DFT results

According to optB86b-vdW, a rock salt BiLu(001) slab (6.1 Å thin film) (remark: doubtful: it includes the strain energy of another functional's geometry) has a surface energy of 0.63 J m⁻².

At the PBEsol level, a CoFe2Ni(110) slab in Pmmm, #47 (4.1 Å thin film) (remark: doubtful: it includes the strain energy of another functional's geometry) shows a surface energy of 2.68 J m⁻².

According to SevenNet-l3i5 (machine-learned potential), a rutile-type O2Zr(001) slab (9.7 Å thin film) has a surface energy of 1.46 J m⁻². In the lab, O2Zr (amorphous) shows a mean surface energy of 0.7 J/m² (surface enthalpy, derived from calorimetric data).

At the SevenNet-l3i5 (machine-learned potential) level, an ordered NiGe0.5Si0.5(100) slab in Pmn2_1, #31 (6.8 Å thin film) shows a surface energy of 1.43 J m⁻².

At the PET-OMat-S (machine-learned potential) level, a zinc blende TeZn(110) slab (4.2 Å thin film) shows a surface energy of 0.18 J m⁻². Measurements on it find a surface energy of 0.56 J/m² ((110) face, fracture energy, fracture experiments).

According to PW91, the (110) surface of Pb2SSe in P4/mmm (9.0 Å film) (remark: doubtful: it includes the strain energy of another functional's geometry) has a surface energy of 0.21 J m⁻².

According to PBEsol, an O2Si(010) slab in Cc, #9 (13.1 Å thin film) has a surface energy of 1.86 J m⁻². As measured, O2Si (phase not stated) has a mean surface energy of 0.287 J/m².

At the r2SCAN+D3(BJ) level, a HfO6SiSr2(110) slab in Fm-3m, #225 (5.5 Å thin film) (remark: doubtful: it includes the strain energy of another functional's geometry) shows a surface energy of 2.64 J m⁻².

At the PBEsol level, a GeMoSi(110) slab in I4mm, #107 (11.5 Å thin film) shows a surface energy of 2.19 J m⁻².

According to WC, a CsCl-type HgLi(110) slab (6.9 Å thin film) (remark: doubtful: it includes the strain energy of another functional's geometry) has a surface energy of 0.65 J m⁻².

At the PBEsol level, an Ag(11-20) slab in R-3m, #166 (5.7 Å thin film) shows a surface energy of 1.19 J m⁻². In the lab, Ag (Fm-3m) shows a mean surface energy of 1.13 J/m² (solid-vapor).

At the rSCAN level, a (111)-oriented surface of auricupride (AuCu3) (8.6 Å thin film) (remark: doubtful: it includes the strain energy of another functional's geometry) shows a surface energy of 1.28 J m⁻².